According to DFT (r2SCAN), oxygen-deficient antipolar Pbca HfO2 with cation fractions of 12.5% Al and 6.25% Si compensated by vacancies at 3.12% of the oxygen positions (unstressed, disorder represented by a single Hf26Al4Si2O62 quasirandom cell) (remark: not checked against measurements) has a min(apc, bpc, cpc) of 4.955 Å, an intermediate axis length of the pseudocubic unit cell of 5.026 Å and a longest pseudocubic axis of 5.156 Å.

According to r2SCAN+rVV10, (Ga, V) co-doped monoclinic HfO2 (P21/c) with 9.38% Ga and 9.38% V on the cation sites (unstressed, disorder represented by a single Hf26Ga3V3O64 quasirandom cell) (remark: not checked against measurements) has a min(apc, bpc, cpc) of 5.063 Å, an intermediate axis length of the pseudocubic unit cell of 5.065 Å and a longest pseudocubic axis of 5.323 Å.

According to DFT (r2SCAN), scandium-doped HfO2, antipolar orthorhombic phase (Pbca), 6.25% of cation sites doped, 1.56% of oxygen sites vacant as compensation (lattice-matched to the polar phase's (001) plane under 0% biaxial strain, own minimum-energy orientation, cation disorder from a single Hf30Sc2O63 SQS) (remark: not checked against measurements) has a min(apc, bpc, cpc) of 5.030 Å, an intermediate axis length of the pseudocubic unit cell of 5.062 Å and a longest pseudocubic axis of 5.240 Å.

At the DFT-LDA level, polar Pca2₁ HfO2 containing Mg on 6.25% of cation sites together with compensating O-site vacancies on 3.12% of O sites (lattice-matched to the polar phase's (111) plane under +2% biaxial strain, own minimum-energy orientation, cation disorder from a single Hf30Mg2O62 SQS) (remark: not checked against measurements) shows a min(apc, bpc, cpc) of 5.024 Å, an intermediate axis length of the pseudocubic unit cell of 5.062 Å and a longest pseudocubic axis of 5.155 Å.

According to DFT (PBEsol), polar Pca2₁ HfO2 containing Nd on 6.25% of cation sites together with compensating O-site vacancies on 1.56% of O sites (lattice-matched to the polar phase's (001) plane under 0% biaxial strain, own minimum-energy orientation, cation disorder from a single Hf30Nd2O63 SQS) (remark: not checked against measurements) has a min(apc, bpc, cpc) of 5.041 Å, an intermediate axis length of the pseudocubic unit cell of 5.081 Å and a longest pseudocubic axis of 5.254 Å.

According to hybrid DFT (HSE06), tetragonal (P42/nmc) ZrO2 with Ga on 9.38% of the cation sites and V on 9.38% of the cation sites (stress-free, one quasi-random Zr26Ga3V3O64 cell) (remark: not checked against measurements; the tetragonal cell is distorted, and is tetragonal only on average) has a min(apc, bpc, cpc) of 5.038 Å, an intermediate axis length of the pseudocubic unit cell of 5.063 Å and a longest pseudocubic axis of 5.297 Å.

According to DFT (PBEsol), non-polar orthorhombic (Pbcn) HfO2 with Si on 6.25% of the cation sites and Ti on 6.25% of the cation sites (stress-free, one quasi-random Hf28Si2Ti2O64 cell) (remark: not checked against measurements) has a min(apc, bpc, cpc) of 4.857 Å, an intermediate axis length of the pseudocubic unit cell of 5.120 Å and a longest pseudocubic axis of 5.607 Å.

At the r2SCAN+rVV10 level, the non-polar Pbcn phase of Hf0.5Zr0.5O2 with 6.25% of the cations replaced by Mg and 6.25% by W (unstressed, disorder represented by a single Hf14Zr14Mg2W2O64 quasirandom cell) (remark: not checked against measurements) shows a min(apc, bpc, cpc) of 4.922 Å, an intermediate axis length of the pseudocubic unit cell of 5.187 Å and a longest pseudocubic axis of 5.677 Å.

At the DFT (PBEsol) level, praseodymium-doped tetragonal ZrO2 (space group P42/nmc) with Pr on 12.5% of its cation sites and compensating vacancies on 3.12% of its O sites (unstressed, disorder represented by a single Zr28Pr4O62 quasirandom cell) (remark: not checked against measurements) shows a min(apc, bpc, cpc) of 5.137 Å, an intermediate axis length of the pseudocubic unit cell of 5.140 Å and a longest pseudocubic axis of 5.173 Å.

According to DFT (PBEsol), (Sr, Mo) co-doped monoclinic HfO2 (P21/c) with 6.25% Sr and 6.25% Mo on the cation sites (unstressed, disorder represented by a single Hf28Sr2Mo2O64 quasirandom cell) (remark: not checked against measurements) has a min(apc, bpc, cpc) of 5.123 Å, an intermediate axis length of the pseudocubic unit cell of 5.203 Å and a longest pseudocubic axis of 5.285 Å.

According to r2SCAN+rVV10, polar Pca2₁ ZrO2 containing Mg on 6.25% of cation sites together with compensating O-site vacancies on 3.12% of O sites (lattice-matched to the polar phase's (001) plane under 0% biaxial strain, own minimum-energy orientation, cation disorder from a single Zr30Mg2O62 SQS) (remark: not checked against measurements; the best-oriented polar phase is strongly distorted) has a min(apc, bpc, cpc) of 5.067 Å, an intermediate axis length of the pseudocubic unit cell of 5.080 Å and a longest pseudocubic axis of 5.239 Å.

At the r2SCAN+rVV10 level, tetragonal (P42/nmc) ZrO2 co-doped with 3.12 at.% Ca and 3.12 at.% W (cation basis) (unstressed, disorder represented by a single Zr30CaWO64 quasirandom cell) (remark: not checked against measurements) shows a min(apc, bpc, cpc) of 5.087 Å, an intermediate axis length of the pseudocubic unit cell of 5.097 Å and a longest pseudocubic axis of 5.205 Å.

According to r2SCAN+rVV10, non-polar orthorhombic (Pbcn) Hf0.75Zr0.25O2 with Gd on 6.25% of the cation sites and compensating vacancies on 1.56% of the O sites (stress-free, one quasi-random Hf23Zr7Gd2O63 cell) (remark: not checked against measurements) has a min(apc, bpc, cpc) of 4.983 Å, an intermediate axis length of the pseudocubic unit cell of 5.212 Å and a longest pseudocubic axis of 5.679 Å.

According to r2SCAN+rVV10, orthorhombic antipolar HfO2 (space group No. 61, Pbca) containing magnesium on 6.25% and tungsten on 6.25% of its cation sites (unstressed, disorder represented by a single Hf28Mg2W2O64 quasirandom cell) (remark: not checked against measurements) has a min(apc, bpc, cpc) of 4.972 Å, an intermediate axis length of the pseudocubic unit cell of 5.036 Å and a longest pseudocubic axis of 5.200 Å.

According to r2SCAN+rVV10, Al-doped monoclinic ZrO2 (P21/c) with Al on 12.5% of cation sites and charge-compensating vacancies on 3.12% of O sites (lattice-matched to the polar phase's (111) plane under +2% biaxial strain, own minimum-energy orientation, cation disorder from a single Zr28Al4O62 SQS) (remark: not checked against measurements) has a min(apc, bpc, cpc) of 4.931 Å, an intermediate axis length of the pseudocubic unit cell of 5.133 Å and a longest pseudocubic axis of 5.328 Å.

According to r2SCAN+rVV10, monoclinic (P21/c) HfO2 with Al on 3.12% of the cation sites and H on 1.56% of the anion sites (stress-free, one quasi-random Hf31AlO63H cell) (remark: not checked against measurements) has a min(apc, bpc, cpc) of 5.090 Å, an intermediate axis length of the pseudocubic unit cell of 5.164 Å and a longest pseudocubic axis of 5.273 Å.